Simulation summary

- C14H11BrO2S (No. 4): r2SCAN+rVV10 m*_DOS (electrons) 10 m_0, conduction band effective density of states Nc at room temperature 8.3e+20 per cm³, energy difference between the first and second conduction bands 0.00 eV, hole eff. mass 7.4 m_0, hole DOS mass mdh 8.0 m_0, effective density of states for holes at room temperature 5.7e+20 per cm³
- ZnNi9O10 (P-1): r2SCAN+U m*_DOS (electrons) 0.33 m_0, conduction band effective density of states Nc at room temperature 4.8e+18 per cm³, spacing of the two lowest conduction bands in the spin channel of the CBM 0.41 eV, hole eff. mass 2.7 m_0, hole DOS mass mdh 7.4 m_0, effective density of states for holes at room temperature 5.1e+20 per cm³
- SnF2 (P-3m1): r2SCAN+rVV10 m*_DOS (electrons) 1.9 m_0, conduction band effective density of states Nc at room temperature 6.5e+19 per cm³, energy difference between the first and second conduction bands 0.82 eV, hole eff. mass 2.2 m_0, hole DOS mass mdh 2.5 m_0, effective density of states for holes at room temperature 1e+20 per cm³
- NH4La(C2O4)(SO4)·H2O (No. 14): r2SCAN+rVV10 m*_DOS (electrons) 5.1 m_0, conduction band effective density of states Nc at room temperature 2.9e+20 per cm³, energy difference between the first and second conduction bands 0.00 eV, hole eff. mass 19 m_0, hole DOS mass mdh 14 m_0, effective density of states for holes at room temperature 1.4e+21 per cm³
- NaUSn2S6 (No. 146): r2SCAN+rVV10 m*_DOS (electrons) 3.1 m_0, conduction band effective density of states Nc at room temperature 1.4e+20 per cm³, spacing of the two lowest conduction bands in the spin channel of the CBM 0.36 eV, spin splitting between the conduction band edges 0.10 eV, hole eff. mass 1.7 m_0, hole DOS mass mdh 3.5 m_0
- Rb2NaScBr6 (No. 87): r2SCAN+rVV10 m*_DOS (electrons) 10 m_0, conduction band effective density of states Nc at room temperature 8.2e+20 per cm³, energy difference between the first and second conduction bands 0.00 eV, hole eff. mass 2.1 m_0, hole DOS mass mdh 7.2 m_0, effective density of states for holes at room temperature 4.9e+20 per cm³
- RbSnSeS2 (No. 2): r2SCAN+rVV10 m*_DOS (electrons) 0.75 m_0, conduction band effective density of states Nc at room temperature 1.6e+19 per cm³, energy difference between the first and second conduction bands 0.98 eV, hole eff. mass 1.7 m_0, hole DOS mass mdh 2.2 m_0, effective density of states for holes at room temperature 8.4e+19 per cm³
- CsKTiSe3 (No. 12): r2SCAN+rVV10 m*_DOS (electrons) 6.2 m_0, conduction band effective density of states Nc at room temperature 3.9e+20 per cm³, energy difference between the first and second conduction bands 0.73 eV, hole eff. mass 3.7 m_0, hole DOS mass mdh 5.8 m_0, effective density of states for holes at room temperature 3.5e+20 per cm³
- KTmTe2 (No. 166): r2SCAN+rVV10 m*_DOS (electrons) 1.4 m_0, conduction band effective density of states Nc at room temperature 4e+19 per cm³, energy difference between the first and second conduction bands 1.83 eV, hole eff. mass 0.50 m_0, hole DOS mass mdh 1.0 m_0, effective density of states for holes at room temperature 2.5e+19 per cm³
- Ba2Mg12Sn7 (No. 147): DFT-r2SCAN m*_DOS (electrons) 1.4 m_0, conduction band effective density of states Nc at room temperature 4.1e+19 per cm³, energy difference between the first and second conduction bands 0.19 eV, hole eff. mass 0.30 m_0, hole DOS mass mdh 0.38 m_0, effective density of states for holes at room temperature 5.9e+18 per cm³
- BaSb (P-62m): r2SCAN+rVV10 m*_DOS (electrons) 0.54 m_0, conduction band effective density of states Nc at room temperature 1e+19 per cm³, energy difference between the first and second conduction bands 0.24 eV, hole eff. mass 0.74 m_0, hole DOS mass mdh 1.2 m_0, effective density of states for holes at room temperature 3.2e+19 per cm³
- SrHAsO4 (No. 13): DFT-r2SCAN m*_DOS (electrons) 0.46 m_0, conduction band effective density of states Nc at room temperature 7.9e+18 per cm³, energy difference between the first and second conduction bands 2.32 eV, hole eff. mass 4.5 m_0, hole DOS mass mdh 10 m_0, effective density of states for holes at room temperature 8.3e+20 per cm³
- KAl2Br8 (No. 2): r2SCAN+rVV10 m*_DOS (electrons) 14 m_0, conduction band effective density of states Nc at room temperature 1.3e+21 per cm³, spacing of the two lowest conduction bands in the spin channel of the CBM 3.95 eV, hole eff. mass 11 m_0, in-plane hole effective mass 12 m_0, hole DOS mass mdh 9.8 m_0
- MnP2O7 (No. 14): r2SCAN+U m*_DOS (electrons) 1.3 m_0, conduction band effective density of states Nc at room temperature 3.9e+19 per cm³, spacing of the two lowest conduction bands in the spin channel of the CBM 0.14 eV, spin splitting between the conduction band edges 0.06 eV, hole eff. mass 5.9 m_0, hole DOS mass mdh 6.0 m_0
- C10H8Br4N2Pt (No. 7): r2SCAN+rVV10 m*_DOS (electrons) 4.5 m_0, conduction band effective density of states Nc at room temperature 2.4e+20 per cm³, energy difference between the first and second conduction bands 0.00 eV, hole eff. mass 3.8 m_0, hole DOS mass mdh 5.0 m_0, effective density of states for holes at room temperature 2.8e+20 per cm³
- Mg2AlPaS6 (No. 146): DFT-r2SCAN m*_DOS (electrons) 2.7 m_0, conduction band effective density of states Nc at room temperature 1.1e+20 per cm³, energy difference between the first and second conduction bands 0.07 eV, hole eff. mass 1.8 m_0, hole DOS mass mdh 5.5 m_0, effective density of states for holes at room temperature 3.3e+20 per cm³
- KLi3Mn4F12 (Im-3): r2SCAN+U m*_DOS (electrons) 0.57 m_0, conduction band effective density of states Nc at room temperature 1.1e+19 per cm³, spacing of the two lowest conduction bands in the spin channel of the CBM 1.35 eV, hole eff. mass 35 m_0, hole DOS mass mdh 30 m_0, effective density of states for holes at room temperature 4e+21 per cm³
- YAsP4 (No. 11): DFT-r2SCAN m*_DOS (electrons) 0.67 m_0, conduction band effective density of states Nc at room temperature 1.4e+19 per cm³, energy difference between the first and second conduction bands 0.80 eV, hole eff. mass 0.95 m_0, hole DOS mass mdh 0.93 m_0, effective density of states for holes at room temperature 2.2e+19 per cm³
- Bi2NiMnO6 (No. 146): r2SCAN+U m*_DOS (electrons) 0.88 m_0, conduction band effective density of states Nc at room temperature 2.1e+19 per cm³, spacing of the two lowest conduction bands in the spin channel of the CBM 1.32 eV, spin splitting between the conduction band edges 1.41 eV, hole eff. mass 2.9 m_0, hole DOS mass mdh 4.9 m_0
- C13H18O3 (No. 4): r2SCAN+rVV10 m*_DOS (electrons) 8.8 m_0, conduction band effective density of states Nc at room temperature 6.5e+20 per cm³, energy difference between the first and second conduction bands 0.01 eV, hole eff. mass 12 m_0, hole DOS mass mdh 10 m_0, effective density of states for holes at room temperature 8.3e+20 per cm³
- C26H18Cl6N2O2 (P-1): r2SCAN+rVV10 m*_DOS (electrons) 14 m_0, conduction band effective density of states Nc at room temperature 1.3e+21 per cm³, energy difference between the first and second conduction bands 0.65 eV, hole eff. mass 3.5 m_0, hole DOS mass mdh 5.4 m_0, effective density of states for holes at room temperature 3.2e+20 per cm³
- BiCrWO6 (P42nm): r2SCAN+U m*_DOS (electrons) 9.8 m_0, conduction band effective density of states Nc at room temperature 7.7e+20 per cm³, spacing of the two lowest conduction bands in the spin channel of the CBM 0.00 eV, hole eff. mass 2.4 m_0, hole DOS mass mdh 9.3 m_0, effective density of states for holes at room temperature 7.1e+20 per cm³
- K2CeUN4 (P2/m): DFT-r2SCAN m*_DOS (electrons) 4.9 m_0, conduction band effective density of states Nc at room temperature 2.7e+20 per cm³, energy difference between the first and second conduction bands 0.17 eV, hole eff. mass 1.5 m_0, hole DOS mass mdh 2.1 m_0, effective density of states for holes at room temperature 7.5e+19 per cm³
- Ba2NdSbO6 (No. 148): DFT-r2SCAN m*_DOS (electrons) 0.89 m_0, conduction band effective density of states Nc at room temperature 2.1e+19 per cm³, energy difference between the first and second conduction bands 0.57 eV, hole eff. mass 3.5 m_0, hole DOS mass mdh 11 m_0, effective density of states for holes at room temperature 8.7e+20 per cm³